First-principles data

1. Ag6CuSb2 in P-62m, No. 189: SG4 computed Eg 0.00 eV
2. TiMnSe4 in C2/m: rVV10 magnetic moment per atom 0.47 μB/atom
3. C7H6IN3O4S2 in P1, No. 1: rVV10 enthalpy of formation -0.32 eV atom⁻¹
4. RhCo3Ni2Ga6 in I4/mmm: r2SCAN (remark: doubtful) enthalpy of formation -0.33 eV atom⁻¹